- zirconium antimonide Zr₃Sb₄ [I4/mmm]: PET-OMAD-S (machine-learned potential) elastic constant C44 61.73 GPa, Poisson's ratio (Hill average) 0.217, longitudinal speed of sound in a polycrystal 4.500 km/s, transverse speed of sound in a polycrystal 2.706 km/s, elastic Debye temperature 315.1 K
- Hf-Pd-Al compound Hf₃Pd₂Al₃ [P6̄2m]: PET-MAD-S 1.6 (machine-learned potential) elastic constant C44 89.18 GPa, Poisson's ratio (Hill average) 0.288, longitudinal speed of sound in a polycrystal 4.694 km/s, transverse speed of sound in a polycrystal 2.560 km/s, elastic Debye temperature 323.4 K